Relaxed structures from a DFT study of CH3CH(CH3)OH adsorbed on Ru(0001) precovered with 2.5 acac per nm²

They can include metastable forms and reference structures, such as a clean host or a free molecule. Learned potentials proposed many of the starting structures, and made any amorphous part.

A slab (C23H36O9Ru100), relaxed in rev-vdW-DF2 with the first 50 atoms held:
168
Lattice="13.5531 0 0 -6.7765 11.7373 0 0 0 25" pbc="T T F"
Ru 0 1.565 6
Ru 2.711 1.565 6
Ru 5.421 1.565 6
Ru 8.132 1.565 6
Ru 10.842 1.565 6
Ru -1.355 3.912 6
Ru 1.355 3.912 6
Ru 4.066 3.912 6
Ru 6.777 3.912 6
Ru 9.487 3.912 6
Ru -2.711 6.26 6
Ru 0 6.26 6
Ru 2.711 6.26 6
Ru 5.421 6.26 6
Ru 8.132 6.26 6
Ru -4.066 8.607 6
Ru -1.355 8.607 6
Ru 1.355 8.607 6
Ru 4.066 8.607 6
Ru 6.776 8.607 6
Ru -5.421 10.955 6
Ru -2.711 10.955 6
Ru 0 10.955 6
Ru 2.711 10.955 6
Ru 5.421 10.955 6
Ru 1.355 0.782 8.138
Ru 4.066 0.782 8.138
Ru 6.777 0.782 8.138
Ru 9.487 0.782 8.138
Ru 12.198 0.782 8.138
Ru 0 3.13 8.138
Ru 2.711 3.13 8.138
Ru 5.421 3.13 8.138
Ru 8.132 3.13 8.138
Ru 10.843 3.13 8.138
Ru -1.355 5.477 8.138
Ru 1.355 5.477 8.138
Ru 4.066 5.477 8.138
Ru 6.777 5.477 8.138
Ru 9.487 5.477 8.138
Ru -2.711 7.825 8.138
Ru 0 7.825 8.138
Ru 2.711 7.825 8.138
Ru 5.421 7.825 8.138
Ru 8.132 7.825 8.138
Ru -4.066 10.172 8.138
Ru -1.355 10.172 8.138
Ru 1.355 10.172 8.138
Ru 4.066 10.172 8.138
Ru 6.777 10.172 8.138
Ru 10.835 1.577 10.239
Ru -0.005 6.268 10.229
Ru 0.002 1.562 10.278
Ru 2.715 1.554 10.274
Ru 5.417 1.557 10.274
Ru 8.125 1.568 10.276
Ru -1.353 3.911 10.266
Ru 1.353 3.895 10.257
Ru 4.065 3.913 10.266
Ru 6.782 3.912 10.274
Ru 9.481 3.921 10.264
Ru 5.428 6.247 10.288
Ru -2.721 6.268 10.285
Ru 2.727 6.252 10.261
Ru 8.129 6.253 10.297
Ru -4.069 8.613 10.281
Ru -1.352 8.61 10.27
Ru 1.347 8.602 10.287
Ru 4.065 8.613 10.311
Ru 6.775 8.616 10.287
Ru -5.413 10.947 10.292
Ru -2.714 10.939 10.275
Ru 0.006 10.953 10.279
Ru 2.72 10.959 10.273
Ru 5.412 10.959 10.267
Ru 1.371 0.798 12.319
Ru 4.061 0.8 12.318
Ru 6.776 0.813 12.311
Ru 2.752 3.098 12.316
Ru 5.411 3.085 12.321
Ru 8.145 3.106 12.321
Ru 10.839 3.14 12.298
Ru 1.387 5.404 12.337
Ru 4.061 5.419 12.312
Ru -1.355 5.489 12.308
Ru -2.694 7.846 12.343
Ru 8.103 7.835 12.328
Ru 1.408 10.184 12.344
Ru 6.714 10.203 12.335
Ru 9.471 0.845 12.402
Ru 12.187 0.842 12.365
Ru 0.004 3.146 12.372
Ru 6.758 5.427 12.378
Ru 9.51 5.453 12.371
Ru 0.032 7.806 12.368
Ru 2.663 7.754 12.361
Ru 5.413 7.759 12.368
Ru 4.072 10.138 12.45
Ru -1.31 10.185 12.359
Ru -4.082 10.199 12.466
C 0.288 6.021 14.144
O 2.667 10.363 14.08
O 5.481 10.435 14.091
H -0.824 5.914 14.317
H 7.849 7.529 14.336
O 2.158 7.556 14.334
C 12.142 0.059 14.355
O 0.278 3.615 14.352
C 0.989 4.752 14.443
O 6.729 5.301 14.438
C 0.816 7.393 14.429
O 5.319 7.803 14.409
O -2.974 8.079 14.405
C -3.994 8.973 14.408
C 2.729 11.721 14.379
C 10.804 0.628 14.467
O 9.642 5.68 14.537
O -1.379 10.563 14.459
H -3.461 6.57 14.723
C -3.759 10.387 14.659
H 0.645 0.378 14.922
C 8.243 8.423 14.905
H 7.452 0.08 15.035
H 10.782 1.593 14.977
H -2.079 3.772 14.956
H 7.453 9.18 14.962
C -2.462 10.912 15.012
H 5.521 3.009 15.106
H -4.589 10.892 15.157
C 13.188 0.576 15.317
H 2.751 3.853 15.282
H 8.977 3.934 15.29
C 8.446 0.411 15.371
C 5.909 5.08 15.408
H 8.435 1.504 15.484
H -0.448 1.661 15.459
C 2.084 4.709 15.473
H 2.671 5.633 15.47
H -0.91 8.101 15.534
H 0.496 9.205 15.545
C 9.647 4.74 15.637
C 4.964 7.398 15.558
C 0.187 8.152 15.573
H 3.714 1.025 15.901
C 5.868 3.668 15.929
C 11.041 4.188 15.88
H 8.401 7.976 15.905
H 3.532 8.941 15.902
C 5.143 6.073 16.024
C 4.38 0.177 16.133
H 6.879 3.326 16.196
H -1.834 4.98 16.239
H 13.086 0.064 16.294
H 5.404 0.545 16.263
H 1.875 11.686 16.357
H 1.623 4.568 16.47
H 0.538 7.707 16.525
C 4.337 8.434 16.455
H 11.014 3.396 16.646
H 8.066 5.797 16.701
H 5.097 9.193 16.703
H 5.197 3.554 16.791
C 9.074 5.404 16.881
H 4.645 5.808 16.957
H -2.755 11.464 17.073
H 9.728 6.229 17.208
H 3.95 7.995 17.384
H 9.025 4.675 17.705

A slab (C23H36O9Ru100), relaxed in rev-vdW-DF2 with the first 50 atoms held:
168
Lattice="13.5531 0 0 -6.7765 11.7373 0 0 0 25" pbc="T T F"
Ru 0 1.565 6
Ru 2.711 1.565 6
Ru 5.421 1.565 6
Ru 8.132 1.565 6
Ru 10.842 1.565 6
Ru -1.355 3.912 6
Ru 1.355 3.912 6
Ru 4.066 3.912 6
Ru 6.777 3.912 6
Ru 9.487 3.912 6
Ru -2.711 6.26 6
Ru 0 6.26 6
Ru 2.711 6.26 6
Ru 5.421 6.26 6
Ru 8.132 6.26 6
Ru -4.066 8.607 6
Ru -1.355 8.607 6
Ru 1.355 8.607 6
Ru 4.066 8.607 6
Ru 6.776 8.607 6
Ru -5.421 10.955 6
Ru -2.711 10.955 6
Ru 0 10.955 6
Ru 2.711 10.955 6
Ru 5.421 10.955 6
Ru 1.355 0.782 8.138
Ru 4.066 0.782 8.138
Ru 6.777 0.782 8.138
Ru 9.487 0.782 8.138
Ru 12.198 0.782 8.138
Ru 0 3.13 8.138
Ru 2.711 3.13 8.138
Ru 5.421 3.13 8.138
Ru 8.132 3.13 8.138
Ru 10.843 3.13 8.138
Ru -1.355 5.477 8.138
Ru 1.355 5.477 8.138
Ru 4.066 5.477 8.138
Ru 6.777 5.477 8.138
Ru 9.487 5.477 8.138
Ru -2.711 7.825 8.138
Ru 0 7.825 8.138
Ru 2.711 7.825 8.138
Ru 5.421 7.825 8.138
Ru 8.132 7.825 8.138
Ru -4.066 10.172 8.138
Ru -1.355 10.172 8.138
Ru 1.355 10.172 8.138
Ru 4.066 10.172 8.138
Ru 6.777 10.172 8.138
Ru 10.837 1.575 10.24
Ru -0.005 6.267 10.231
Ru -0.001 1.561 10.281
Ru 2.719 1.555 10.278
Ru 5.418 1.56 10.293
Ru 8.122 1.567 10.273
Ru -1.353 3.912 10.266
Ru 1.355 3.895 10.259
Ru 4.06 3.904 10.262
Ru 6.789 3.908 10.262
Ru 9.482 3.919 10.266
Ru -2.721 6.268 10.287
Ru 2.72 6.256 10.278
Ru 5.427 6.256 10.259
Ru 8.137 6.256 10.303
Ru -4.067 8.612 10.28
Ru -1.353 8.611 10.274
Ru 1.345 8.607 10.29
Ru 4.061 8.614 10.305
Ru 6.781 8.617 10.285
Ru -5.412 10.945 10.295
Ru -2.716 10.943 10.282
Ru 0.006 10.955 10.284
Ru 2.72 10.959 10.273
Ru 5.413 10.958 10.268
Ru 1.377 0.799 12.321
Ru 4.056 0.798 12.325
Ru 6.783 0.812 12.32
Ru 2.724 3.08 12.313
Ru 8.166 3.109 12.322
Ru 10.838 3.14 12.297
Ru 1.379 5.408 12.334
Ru 4.088 5.429 12.304
Ru 6.775 5.437 12.317
Ru -1.359 5.486 12.31
Ru -2.697 7.839 12.348
Ru 5.415 7.777 12.335
Ru 8.101 7.834 12.332
Ru 1.409 10.188 12.35
Ru 6.713 10.189 12.336
Ru 9.469 0.843 12.402
Ru 12.188 0.832 12.374
Ru 0.004 3.145 12.375
Ru 5.428 3.121 12.354
Ru 9.494 5.447 12.376
Ru 0.03 7.805 12.372
Ru 2.656 7.767 12.364
Ru -1.311 10.187 12.363
Ru 4.075 10.132 12.45
Ru -4.08 10.198 12.481
O 5.435 4.71 14.009
C 0.296 6.031 14.149
O 2.678 10.363 14.083
O 5.485 10.394 14.1
H -0.813 5.927 14.33
O 2.175 7.556 14.344
C 12.16 0.024 14.357
O 0.272 3.624 14.358
C 0.997 4.755 14.43
C 0.832 7.399 14.435
O 5.277 7.525 14.359
H 7.815 7.556 14.356
O -3 8.053 14.409
C -4.008 8.966 14.402
C 2.747 11.721 14.379
C 10.832 0.614 14.465
O -1.362 10.531 14.465
O 9.537 5.67 14.559
H -3.527 6.541 14.742
C -3.741 10.377 14.664
H 0.668 0.329 14.914
C 8.229 8.438 14.929
H 10.823 1.581 14.974
H -2.034 3.881 15.007
H 7.451 9.208 14.989
H 7.475 0.109 15.051
C -2.427 10.816 15.077
H 2.757 3.833 15.234
H 9.024 3.838 15.22
H -4.554 10.885 15.188
C 13.214 0.539 15.312
C 5.478 4.745 15.329
C 8.48 0.409 15.389
H -0.413 1.626 15.445
C 2.112 4.703 15.438
H 2.71 5.62 15.425
H 8.497 1.498 15.53
H -0.895 8.102 15.543
H 4.917 2.718 15.639
H 6.653 2.99 15.586
C 9.596 4.693 15.627
C 5.073 7.214 15.566
C 0.202 8.156 15.58
H 0.51 9.208 15.554
C 11.023 4.263 15.912
H 8.399 7.996 15.93
C 5.707 3.414 15.966
C 5.276 5.897 16.072
H 3.679 8.728 16.064
H 13.112 0.038 16.295
H 3.71 0.688 16.347
H -1.936 5.112 16.292
C -2.32 11.615 16.347
H 1.674 4.568 16.446
H 1.906 11.654 16.36
H 5.464 0.295 16.461
H 0.555 7.708 16.53
C 4.611 8.315 16.484
H 5.348 9.133 16.485
H 7.88 5.585 16.619
H 11.039 3.473 16.681
C 8.899 5.252 16.858
H 5.733 3.468 17.062
H 5.221 5.772 17.154
H -2.546 10.967 17.21
H 9.466 6.105 17.267
H 4.44 7.961 17.509
H 8.843 4.482 17.643

A slab (C23H36O9Ru100), relaxed in rev-vdW-DF2 with the first 50 atoms held:
168
Lattice="13.5531 0 0 -6.7765 11.7373 0 0 0 25" pbc="T T F"
Ru 0 1.565 6
Ru 2.711 1.565 6
Ru 5.421 1.565 6
Ru 8.132 1.565 6
Ru 10.842 1.565 6
Ru -1.355 3.912 6
Ru 1.355 3.912 6
Ru 4.066 3.912 6
Ru 6.777 3.912 6
Ru 9.487 3.912 6
Ru -2.711 6.26 6
Ru 0 6.26 6
Ru 2.711 6.26 6
Ru 5.421 6.26 6
Ru 8.132 6.26 6
Ru -4.066 8.607 6
Ru -1.355 8.607 6
Ru 1.355 8.607 6
Ru 4.066 8.607 6
Ru 6.776 8.607 6
Ru -5.421 10.955 6
Ru -2.711 10.955 6
Ru 0 10.955 6
Ru 2.711 10.955 6
Ru 5.421 10.955 6
Ru 1.355 0.782 8.138
Ru 4.066 0.782 8.138
Ru 6.777 0.782 8.138
Ru 9.487 0.782 8.138
Ru 12.198 0.782 8.138
Ru 0 3.13 8.138
Ru 2.711 3.13 8.138
Ru 5.421 3.13 8.138
Ru 8.132 3.13 8.138
Ru 10.843 3.13 8.138
Ru -1.355 5.477 8.138
Ru 1.355 5.477 8.138
Ru 4.066 5.477 8.138
Ru 6.777 5.477 8.138
Ru 9.487 5.477 8.138
Ru -2.711 7.825 8.138
Ru 0 7.825 8.138
Ru 2.711 7.825 8.138
Ru 5.421 7.825 8.138
Ru 8.132 7.825 8.138
Ru -4.066 10.172 8.138
Ru -1.355 10.172 8.138
Ru 1.355 10.172 8.138
Ru 4.066 10.172 8.138
Ru 6.777 10.172 8.138
Ru 0.009 1.578 10.27
Ru 2.71 1.558 10.285
Ru 5.419 1.556 10.271
Ru 8.137 1.557 10.262
Ru 10.842 1.573 10.273
Ru -1.358 3.915 10.275
Ru 1.355 3.913 10.28
Ru 4.061 3.905 10.289
Ru 6.78 3.926 10.264
Ru 9.489 3.907 10.293
Ru -2.717 6.268 10.28
Ru -0.011 6.267 10.271
Ru 2.721 6.262 10.284
Ru 5.417 6.263 10.268
Ru 8.133 6.26 10.271
Ru -4.059 8.605 10.278
Ru -1.358 8.608 10.283
Ru 1.357 8.607 10.289
Ru 4.061 8.606 10.255
Ru 6.77 8.606 10.282
Ru 0.006 10.949 10.299
Ru -5.42 10.955 10.281
Ru -2.698 10.956 10.281
Ru 2.706 10.956 10.277
Ru 5.433 10.953 10.268
Ru 6.803 0.776 12.323
Ru 9.53 0.783 12.324
Ru 12.167 0.788 12.304
Ru 2.699 3.119 12.336
Ru 5.462 3.126 12.301
Ru 8.12 3.104 12.335
Ru 10.831 3.098 12.324
Ru -1.349 5.495 12.305
Ru 1.324 5.517 12.348
Ru 4.09 5.452 12.343
Ru 6.786 5.491 12.303
Ru -0.009 7.825 12.319
Ru 2.739 7.815 12.345
Ru 8.141 7.822 12.332
Ru -4.039 10.188 12.333
Ru -1.336 10.158 12.317
Ru 4.093 10.223 12.301
Ru 6.762 10.188 12.303
Ru 1.324 0.762 12.358
Ru 4.1 0.785 12.369
Ru -0.043 3.147 12.423
Ru 9.48 5.444 12.368
Ru 1.349 10.163 12.402
Ru -2.671 7.825 12.479
Ru 5.445 7.843 12.466
O 6.774 2.402 13.982
H 1.761 5.902 14.248
H -4.366 10.547 14.283
O 4.228 1.013 14.434
O 2.424 3.144 14.361
C 1.234 3.711 14.42
O 8.437 7.892 14.359
O 3.219 7.963 14.391
C 4.54 8.325 14.394
C -3.87 8.37 14.393
O 0.904 0.693 14.482
O 4.327 5.275 14.456
O 9.76 5.346 14.488
C 0.026 2.922 14.633
C 5.584 7.297 14.569
H 2.31 9.165 14.603
C -2.739 7.482 14.683
O 1.612 9.918 14.653
H 4.227 10.476 14.718
C 1.222 5.143 14.907
H -0.037 8.689 14.911
C -3.787 9.788 14.901
C 0.111 1.532 15.008
H 6.493 7.675 15.044
H -2.767 10.152 15.045
H -0.689 11.086 15.028
H -0.795 3.464 15.109
H 0.219 5.518 15.131
C 5.16 6.007 15.054
C -3.02 6.133 15.106
C 4.806 9.624 15.132
H 5.874 9.885 15.095
H -1.918 7.963 15.22
C 6.78 2.38 15.302
H 8.413 3.751 15.542
C 0.564 9.407 15.514
C 4.457 1.428 15.604
H 8.852 2.047 15.592
H 11.726 1.022 15.741
H 1.871 5.191 15.802
C 8.082 2.769 15.922
H -4.352 9.84 15.853
C -0.284 10.586 15.923
C 12.764 1.055 16.118
C 5.678 2.016 16.05
H 2.582 0.591 16.247
H 4.492 9.508 16.19
H 13.052 0.047 16.439
H -2.413 4.55 16.439
H 6.766 5.533 16.381
C -2.451 5.648 16.415
C 5.664 5.569 16.401
H 1.795 7.836 16.393
H 0.332 11.313 16.473
C 3.382 1.22 16.649
H -1.453 6.069 16.602
H -1.118 10.273 16.571
H 5.263 4.584 16.661
C 1.172 8.684 16.71
H 2.95 2.199 16.918
H -0.767 1.749 16.973
H 8.034 2.778 17.019
H 5.779 2.127 17.132
H -3.105 5.988 17.237
H 5.383 6.314 17.163
H 1.795 9.377 17.299
H 0.367 8.308 17.362
H 3.8 0.774 17.565
